Calculated properties

- Hf2Pt2Se10Zr (Cm, monoclinic): DFT-LDA (remark: doubtful: it includes the strain energy of another functional's geometry) ΔE_mix vs. C2/m Hf3Pt2Se10 and C2/m Zr3Pt2Se10 -0.523 meV/atom